Computed values

| Crystal | Symmetry | Functional | Mean distance from the Y site to its 3 nearest neighbours [Å] |
|---|---|---|---|
| C3 Sc2 Y4 | C2/m | r²SCAN | 2.472 |